DFT results

RPBE//rev-vdW-DF2 gives an atomic C adlayer on the Si/Ti-terminated C54-TiSi2(131) surface (a < b < c) (1.11 nm² cell) (remark: not checked against measurements; the surface itself rearranges) a mean formation energy per adsorbate (0.9 per nm², against CH4(g) and H2(g)) of 2.15 eV, a mean formation energy per adsorbate (5.4 per nm², against CH4(g) and H2(g)) of 2.22 eV, a mean formation energy per adsorbate (7.2 per nm², against CH4(g) and H2(g)) of 2.29 eV and a mean formation energy per adsorbate (12.7 per nm², against CH4(g) and H2(g)) of 2.48 eV.
harmonic transition-state theory on optB88-vdW//rev-vdW-DF2 predicts that the surface reaction Al(CH3)3Br* + ScBr2* ⟶ Al(CH3)2Br* + Sc(CH3)Br2* on the Al/Sc-terminated Al3Sc(111) slab (remark: the same calculation in rev-vdW-DF2 missed its lab check on barriers; the saddle is only one stage's, and another may be higher; DFT didn't follow the whole path) has a log10 of the backward rate constant in s⁻¹ (300 °C, per site at unit coverages) of 6.3.
ωB97M-V//ωB97X-D3(BJ) gives gaseous RuMe⁺ (quintet, cation of: methylruthenium) (remark: a ground state's spin is unsure) an electronic energy of the triplet relative to the quintet of -0.01 eV.
r2SCAN+rVV10 predicts that one Ta atom on a free-standing h-BN monolayer with a four-atom vacancy (one B atom plus its three nearest neighbors removed) (where it lands) (remark: this method missed its lab check) has a distance from the sheet's mid-plane of 0.23 Å.
PBEsol ΔSCF on r2SCAN+rVV10 geometries gives an O atom (in C3H10NOSi; bonded to H and Si; accepting an H bond from O, donating an H bond to O) of the adsorbed product of the step O-SiMe2(NMe2)* + H2O → O-SiMe(NMe2)(OH)* + CH4 (earlier: SiMe2(NMe2)2 binds at O-H and loses NMe2 as HNMe2) on α-cristobalite SiO2(101) with 4.9 single silanols per nm² (coverage 0.61 per nm²) (remark: its lab check passed, but had no case like this; the product may have lower forms) a core-level O 1s binding energy (from the vacuum level of the adsorbate-free surface, calibrated to one measured line) of 538.16 eV and a core-level O 1s binding-energy shift (relative to the substrate's own line) of 0.22 eV.
rev-vdW-DF2 predicts that a pseudomorphic Au film on the bare Ti-terminated TiN(111) surface (remark: the same calculation in r2SCAN+rVV10 missed its lab check on wetting; the slab's magnetism may be an artefact) has an energy per atom to add monolayer 1 from the unstrained bulk metal (negative if it wets) of -1.03 eV, an energy per atom to add monolayer 2 from the unstrained bulk metal of -0.09 eV, an energy per atom to add monolayer 3 from the unstrained bulk metal of 0.09 eV, a change in surface energy from the first monolayer, against the bulk metal of -2.13 J/m² and a binding energy per atom of the first monolayer against free atoms (positive if bound) of 4.40 eV.
one-shot HSE06 on r2SCAN+rVV10 orbitals and geometries gives a free-standing (100) film of 4 cation layers cut from monoclinic (P21/c) Hf0.5Zr0.5O2 (Hf and Zr in alternate planes, bare) (remark: not checked against measurements) a surface energy (mean of both faces) of 1.71 J/m² and an energy relative to the bulk monoclinic (P21/c) phase of 732.7 meV per cation.
RPBE//rev-vdW-DF2 gives the decomposition of surface-bound CH3OH to surface-bound CH2OH and hydrogen adatom on Ru(10-11) an activation barrier from the adsorbed reactant of 0.74 eV and an energy of the transition state relative to the gas-phase reactant of 0.51 eV.